cubic ZnS (F-43m) containing 8.0×10²⁰ cm⁻³ substitutional Al on Zn sites (3.12% site fraction), periodically doped with neutral impurities, r2SCAN cell parameters from before doping, excluding SOC | TASK on r2SCAN geometries (remark: the same calculation in HSE06 missed its lab check) | calculated change in the band gap on doping (between the host-like band edges): -0.012 eV
amorphous SnO2, reaction Sn-O + CH3OH → Sn-OCH3 + H-O of one molecule with one Sn-O bond, at one 2.09 Å bond picked for a low product, with the attacked Sn bonded to 6 O, and the leaving O to 3 Sn at angles of 106° and 124° to the bond, with the molecule beside it, before it reacts | r2SCAN+rVV10 (remark: a learned potential made the glass; other bonds change too) | Bader charge of the attacked Sn: 2.55 e | Bader charge of the leaving O: -1.28 e | Bader charge of the molecule's O: -1.20 e | Bader charge of the transferred H: 0.66 e
AP-stacked heterobilayer of GaSe-structured InS over SnSe2 with the AbC AccA stacking sequence, bottom-up stacking notation, uppercase anions, strained into a commensurate 1×1 cell | HSE06 on r2SCAN+rVV10 geometries (remark: not checked against measurements) | calculated band gap: 1.50 eV
Ti5Si3 (P63/mcm), C trapped at a vacancy of Si, C next to 6 Ti | RPBE on rescaled r2SCAN geometries (remark: not checked against measurements) | binding energy of interstitial C to the vacancy (positive if they attract, without zero-point energy): 0.24 eV | binding energy of interstitial C to the vacancy (positive if they attract, with zero-point energy from r2SCAN): 0.24 eV
aniline adsorbed on GaN(0001), with three Cl for every four top Ga atoms, coverage 0.95 × 10¹⁴ cm⁻², molecular state | r2SCAN+rVV10 (remark: the slab has an unscreened polarization field; a bond of the surface opens) | deformation energy of the surface: 1.71 eV | deformation energy of the adsorbate: 0.24 eV | interaction energy of the deformed adsorbate and surface: -2.64 eV | nonlocal dispersion term of the adsorption energy: -0.42 eV
cubic germanium (Fd-3m), carbon replacing germanium at the Shockley partial of 90° character, Burgers vector 1/6⟨112⟩, line along ⟨110⟩, glide plane (111), core structure: glide set, with the single-period reconstruction, one defect per 16.1 Å of line | DFT-r2SCAN | distance from C to its nearest atom (at the core, charge 0): 2.04 Å | Löwdin charge of C (at the core, charge 0): -0.64 e | distance of its best site from the core's centre (charge 0): 4.0 Å | excess Voronoi volume of its best site in the clean core (charge 0): -6.1 %
Ru(0001) with a (2×2) O adlayer at quarter-monolayer coverage in hcp hollows, band of the antisymmetric deformation of CH3 bonded to O (2 modes per cell) at the reacting site after the step MeOH → OMe* + H* (MeOH dissociates at a bond to H), 1.0 nm² per periodic cell | r2SCAN+rVV10 (remark: such values missed their lab check in r2SCAN+rVV10; the product may have lower forms) | harmonic wavenumber (intensity-weighted mean): 1462 cm-1 | harmonic wavenumber with D in place of H: 1055 cm-1
rutile titanium dioxide (P4_2/mnm), W_Ti, spin state with total moment 0 μB for defect charge +2 and 1 μB for defect charge +1 | DD-r2SCAN (remark: depends on the cell's size; the host also self-traps holes; such barriers missed their lab check, and real ones can be far lower) | classical capture barrier from the configuration-coordinate curves (hole capture at charge +1): 1.18 eV